Simulation summary

* Zr3Ta8C7 (P-3m1): DFT (PBEsol) average volume per atom 13 Å3/atom
* CuPO<sub>3</sub> (#82): HSE06 hybrid DFT average volume per atom 23 Å3/atom
* wurtzite magnesium sulphide: r2SCAN meta-GGA density 2.06 g cm⁻³, signed distance to the hull of all other phases (positive above) 23 meV per atom, crystal binding energy relative to isolated atoms 3.99 eV per atom; vs measured: MgS (Fm-3m): cohesive energy 185 kcal/mol (298 K); MgS (NaCl type, Fm-3m): density 2.66 g/cm³
* germanium triphosphide (#166): r2SCAN+rVV10 bulk elastic modulus 57 GPa
* zinc telluride(11-20) surface (#186), slab: large: the study of adsorption in HSE06+D4 (starting from r2SCAN+rVV10's structures) CO adsorption energy (HSE06+D4) -0.36 eV
* Mg10ZnO10(OH)F (R-3m): HSE06 hybrid DFT computed energy gap 5.1 eV
* MgIn<sub>10</sub>Se<sub>10</sub>S<sub>6</sub> (#160): r2SCAN meta-GGA density 5.11 g cm⁻³, signed distance to the hull of all other phases (positive above) 35 meV per atom, crystal binding energy relative to isolated atoms 3.30 eV per atom
* LaSc<sub>3</sub>Se<sub>6</sub>(30-1) surface (#11): r2SCAN meta-GGA E<sub>surf</sub> 0.5 J/m^2
* Ta<sub>4</sub>W<sub>2</sub>Re<sub>2</sub>O<sub>23</sub> (#155): r2SCAN+rVV10 average volume per atom 14 Å3/atom
* ErMgAu (#189): r2SCAN meta-GGA (remark: 4f levels left out) computed energy gap 0.0 eV
* CsAgTe(010) surface (#51): r2SCAN meta-GGA E<sub>surf</sub> 0.2 J/m^2
* PdPtHg<sub>2</sub> (#123): r2SCAN meta-GGA density 16.63 g cm⁻³, signed distance to the hull of all other phases (positive above) 36 meV per atom, crystal binding energy relative to isolated atoms 2.79 eV per atom, N(E<sub>F</sub>) 0.24 per eV per atom